Simulation summary

compound; theory; interface energy [J/m²]
platinum silicide contact to silicon(110), with interfacial O; r²SCAN; -0.36
Mo3Ge contact to 3C-SiC(100); r²SCAN; 2.45
dizirconium silicide contact to gallium nitride (10-10); r²SCAN; 0.25
Sc3RuC4 contact to silicon(110); r²SCAN; 0.30
YIr2 contact to AlGaN2(000-1); r²SCAN; 1.30
ZrMo2 contact to AlGaN2(10-10); r²SCAN; 0.32
Ru2Si contact to zinc sulfide (001); r²SCAN; 0.79
ReO3 on AlN(0001); r²SCAN; -3.70